a-Ga-Zn-O (cation ratio Ga:Zn = 1:2), O atom (neighbours Zn at 1.88 Å (which has 2 O), Zn at 1.89 Å (4 O), Zn at 1.93 Å (4 O); 3.45 Å from the defect) at an O vacancy holding one H (charge 0; as H on metal; the missing O was bonded to 1 Ga and 3 Zn; nearest metals Ga at 2.0 Å, Zn at 2.0 Å, Zn at 2.5 Å, Zn at 2.5 Å and Zn at 2.8 Å) | LAK on r2SCAN geometries (remark: not checked against measurements; a learned potential made the glass; this form is never the stable one in HSE06) | ¹⁷O isotropic hyperfine coupling constant -111 MHz | principal ¹⁷O hyperfine coupling constant of smallest magnitude -91.0 MHz | ¹⁷O HFC tensor principal value of intermediate magnitude -91.0 MHz | ¹⁷O hyperfine coupling Azz (largest-magnitude principal value) -150 MHz
a-In-Ga-O (cation ratio In:Ga = 1:2), O atom (neighbours Ga at 1.91 Å (which has 4 O), Ga at 1.92 Å (3 O), In at 2.24 Å (6 O); H at 2.28 Å; 1.93 Å from the defect) at an O vacancy with one H 3.7 Å away (charge 0; as H on metal; the missing O was bonded to 3 Ga; the metals nearest to the vacant site are Ga at 1.7 Å, In at 2.2 Å, In at 2.3 Å, In at 3.0 Å and Ga at 3.4 Å) | HSE06 on r2SCAN geometries (remark: not checked against measurements; a learned potential made the glass; this form is never the stable one in HSE06) | ¹⁷O isotropic hyperfine coupling constant -76.0 MHz | principal ¹⁷O hyperfine coupling constant of smallest magnitude -64.0 MHz | ¹⁷O HFC tensor principal value of intermediate magnitude -64.0 MHz | ¹⁷O hyperfine coupling Azz (largest-magnitude principal value) -99.0 MHz
amorphous InGaZnO4 (cooled at 270 K/ps), O atom (neighbours Ga at 1.84 Å (which has 4 O), In at 2.09 Å (4 O), In at 2.17 Å (5 O); 3.3 Å from the defect) at an O vacancy holding one H (charge 0; as H on metal; the missing O was bonded to 2 In, 1 Ga and 1 Zn; nearest metals In at 2.1 Å, Zn at 2.2 Å, In at 2.3 Å, Ga at 3.2 Å and Ga at 3.4 Å) | DFT-r2SCAN (remark: not checked against measurements; a learned potential made the glass; it may ionize in a larger cell; this form is never the stable one in HSE06) | ¹⁷O isotropic hyperfine coupling constant -107 MHz | principal ¹⁷O hyperfine coupling constant of smallest magnitude -92.0 MHz | ¹⁷O HFC tensor principal value of intermediate magnitude -93.0 MHz | ¹⁷O hyperfine coupling Azz (largest-magnitude principal value) -135 MHz
a-InGaZnO (In:Ga:Zn = 1:1:4), O atom (neighbours Zn at 1.91 Å (which has 4 O), Zn at 1.93 Å (3 O), Zn at 2.16 Å (4 O), In at 2.22 Å (6 O); 2.67 Å from the defect) at an O vacancy with one H 2.3 Å away (charge 0; as H on metal; the missing O was bonded to 1 In and 3 Zn; the metals nearest to the vacant site are Zn at 1.7 Å, Zn at 1.8 Å, Zn at 1.8 Å, In at 2.3 Å and Ga at 3.6 Å) | DFT-r2SCAN (remark: not checked against measurements; a learned potential made the glass; it may ionize in a larger cell; this form is never the stable one in HSE06) | ¹⁷O isotropic hyperfine coupling constant -11.8 MHz | principal ¹⁷O hyperfine coupling constant of smallest magnitude -3.2 MHz | ¹⁷O HFC tensor principal value of intermediate magnitude -3.4 MHz | ¹⁷O hyperfine coupling Azz (largest-magnitude principal value) -28.8 MHz
a-InGaZnO (In:Ga:Zn = 4:2:3), O atom (neighbours Ga at 1.97 Å (which has 6 O), In at 2.10 Å (5 O), In at 2.11 Å (4 O); 3.18 Å from the defect) at an O vacancy with one H 3.1 Å away (charge 0; as H on metal; the missing O was bonded to 1 In, 1 Ga and 2 Zn; the metals nearest to the vacant site are Zn at 1.9 Å, In at 2.2 Å, In at 2.4 Å, Ga at 2.7 Å and Ga at 3.4 Å) | LAK on r2SCAN geometries (remark: not checked against measurements; a learned potential made the glass; it may ionize in a larger cell; this form is never the stable one in HSE06) | ¹⁷O isotropic hyperfine coupling constant -71.3 MHz | principal ¹⁷O hyperfine coupling constant of smallest magnitude -61.6 MHz | ¹⁷O HFC tensor principal value of intermediate magnitude -61.8 MHz | ¹⁷O hyperfine coupling Azz (largest-magnitude principal value) -90.4 MHz
amorphous In-Ga-Zn oxide (In:Ga:Zn = 1:2:1), O atom (neighbours Zn at 1.91 Å (which has 4 O), Zn at 1.92 Å (4 O), Zn at 1.94 Å (3 O); 2.69 Å from the defect) at an O vacancy with one H 3.4 Å away (charge 0; as H on metal; the missing O was bonded to 1 In, 2 Ga and 1 Zn; the metals nearest to the vacant site are In at 1.8 Å, Zn at 2.0 Å, Ga at 2.5 Å, Ga at 3.2 Å and Ga at 3.3 Å) | DFT-r2SCAN (remark: not checked against measurements; a learned potential made the glass; this form is never the stable one in HSE06) | ¹⁷O isotropic hyperfine coupling constant -50.0 MHz | principal ¹⁷O hyperfine coupling constant of smallest magnitude -38.1 MHz | ¹⁷O HFC tensor principal value of intermediate magnitude -38.3 MHz | ¹⁷O hyperfine coupling Azz (largest-magnitude principal value) -73.5 MHz
a-InGaZnO (In:Ga:Zn = 1:1:2), O atom (neighbours Zn at 1.96 Å (which has 3 O), Zn at 2.02 Å (4 O), In at 2.19 Å (6 O), Ga at 2.23 Å (6 O), In at 2.37 Å (4 O); 3.15 Å from the defect) at an O vacancy with one H 3.1 Å away (charge 0; as H on metal; the missing O was bonded to 2 Ga and 1 Zn; the metals nearest to the vacant site are In at 1.9 Å, Zn at 2.2 Å, Ga at 2.7 Å, In at 3.0 Å and Ga at 3.1 Å) | HSE06 on r2SCAN geometries (remark: not checked against measurements; a learned potential made the glass; it may ionize in a larger cell; this form is never the stable one in HSE06) | ¹⁷O isotropic hyperfine coupling constant -106 MHz | principal ¹⁷O hyperfine coupling constant of smallest magnitude -88.0 MHz | ¹⁷O HFC tensor principal value of intermediate magnitude -88.0 MHz | ¹⁷O hyperfine coupling Azz (largest-magnitude principal value) -142 MHz
a-InGaZnO (In:Ga:Zn = 1:4:1), O atom (neighbours Ga at 1.83 Å (which has 4 O), Zn at 1.98 Å (5 O), In at 2.12 Å (5 O); 3.23 Å from the defect) at an O vacancy holding one H (charge 0; as H on metal; the missing O was bonded to 1 In, 1 Ga and 1 Zn; nearest metals In at 1.9 Å, Ga at 1.9 Å, Zn at 2.3 Å, Ga at 3.5 Å and Ga at 3.7 Å) | HSE06 on r2SCAN geometries (remark: not checked against measurements; a learned potential made the glass; it may ionize in a larger cell; this form is never the stable one in HSE06) | ¹⁷O isotropic hyperfine coupling constant -67.7 MHz | principal ¹⁷O hyperfine coupling constant of smallest magnitude -59.6 MHz | ¹⁷O HFC tensor principal value of intermediate magnitude -60.2 MHz | ¹⁷O hyperfine coupling Azz (largest-magnitude principal value) -83.1 MHz
a-InGaZnO (In:Ga:Zn = 2:3:1), O atom (neighbours Ga at 1.92 Å (which has 4 O), Zn at 1.98 Å (4 O), In at 2.13 Å (5 O), Ga at 2.17 Å (5 O); 2.05 Å from the defect) at an O vacancy with one H 3.4 Å away (charge 0; as H on metal; the missing O was bonded to 2 In and 2 Ga; the metals nearest to the vacant site are In at 2.2 Å, In at 2.3 Å, Zn at 2.4 Å, In at 2.7 Å and Ga at 3.2 Å) | LAK on r2SCAN geometries (remark: not checked against measurements; a learned potential made the glass; this form is never the stable one in HSE06) | ¹⁷O isotropic hyperfine coupling constant -51.9 MHz | principal ¹⁷O hyperfine coupling constant of smallest magnitude -45.1 MHz | ¹⁷O HFC tensor principal value of intermediate magnitude -45.4 MHz | ¹⁷O hyperfine coupling Azz (largest-magnitude principal value) -65.2 MHz
a-Ga-Zn-O (cation ratio Ga:Zn = 1:5), O atom (neighbours Zn at 1.96 Å (which has 3 O), Zn at 1.99 Å (4 O), Zn at 2.00 Å (4 O), Zn at 2.01 Å (4 O); 2.19 Å from the defect) at an O vacancy holding one H (charge 0; as H on metal; the missing O was bonded to 4 Zn; nearest metals Zn at 1.8 Å, Zn at 1.9 Å, Zn at 2.1 Å, Zn at 2.4 Å and Zn at 3.6 Å) | DFT-r2SCAN (remark: not checked against measurements; a learned potential made the glass; this form is never the stable one in HSE06) | ¹⁷O isotropic hyperfine coupling constant -74.0 MHz | principal ¹⁷O hyperfine coupling constant of smallest magnitude -63.0 MHz | ¹⁷O HFC tensor principal value of intermediate magnitude -63.0 MHz | ¹⁷O hyperfine coupling Azz (largest-magnitude principal value) -97.0 MHz
a-In-Ga-O (cation ratio In:Ga = 1:5), O atom (neighbours Ga at 1.85 Å (which has 4 O), Ga at 1.88 Å (3 O), Ga at 1.90 Å (5 O); 2.54 Å from the defect) at an O vacancy holding one H (charge 0; as H on metal; the missing O was bonded to 4 Ga; nearest metals Ga at 1.9 Å, Ga at 2.1 Å, Ga at 2.5 Å, Ga at 2.5 Å and Ga at 2.6 Å) | LAK on r2SCAN geometries (remark: not checked against measurements; a learned potential made the glass; it may ionize in a larger cell; this form is never the stable one in HSE06) | ¹⁷O isotropic hyperfine coupling constant -86.0 MHz | principal ¹⁷O hyperfine coupling constant of smallest magnitude -79.0 MHz | ¹⁷O HFC tensor principal value of intermediate magnitude -79.0 MHz | ¹⁷O hyperfine coupling Azz (largest-magnitude principal value) -101 MHz
amorphous In-Ga-Zn oxide (In:Ga:Zn = 1:3:2), O atom (neighbours Ga at 1.85 Å (which has 4 O), Ga at 2.13 Å (5 O), In at 2.22 Å (4 O), In at 2.61 Å (4 O); 2.95 Å from the defect) at an O vacancy with one H 2.4 Å away (charge 0; as H on metal; the missing O was bonded to 2 In, 1 Ga and 1 Zn; the metals nearest to the vacant site are In at 2.0 Å, In at 2.1 Å, Ga at 2.2 Å, Zn at 2.5 Å and Zn at 3.6 Å) | HSE06 on r2SCAN geometries (remark: not checked against measurements; a learned potential made the glass; this form is never the stable one in HSE06) | ¹⁷O isotropic hyperfine coupling constant -140 MHz | principal ¹⁷O hyperfine coupling constant of smallest magnitude -126 MHz | ¹⁷O HFC tensor principal value of intermediate magnitude -128 MHz | ¹⁷O hyperfine coupling Azz (largest-magnitude principal value) -166 MHz